DFT results

We ran DFT-r2SCAN on diffusion of the pair of substitutional Cl and a vacancy on Si sites along the (101) twin boundary in C54 TiSi2 (taking a as the shortest and c as the longest cell axis) (remark: not checked against measurements) and found that its E_seg relative to the same defect in bulk TiSi2 (negative = bound) is -1.44 eV.
When diffusion of the pair of substitutional Sb and a vacancy on Si sites along the coherent interface of C54 TiSi2(001) with O-terminated α-quartz SiO2(0001) (matched at 1:1 surface cells, rotated by 0.1°, SiO2 strained by -2.9% and -3.4%, with a the shortest axis and c the longest) is calculated with DFT-r2SCAN (remark: this method missed its lab check; an idealized interface), the E_seg relative to the same defect in bulk TiSi2 (negative = bound) is -2.71 eV.
When diffusion of the interstitial O along the coincidence interface of C54 TiSi2(001) with two sheets of graphene (matched at 1:4 surface cells, rotated by 0.1°, graphene strained by -2.8% and -3.4%, with a the shortest axis and c the longest) is calculated with r2SCAN+rVV10 (remark: the same calculation in r2SCAN missed its lab check; an idealized interface), the E_seg relative to the same defect in bulk TiSi2 (negative = bound) is -2.79 eV.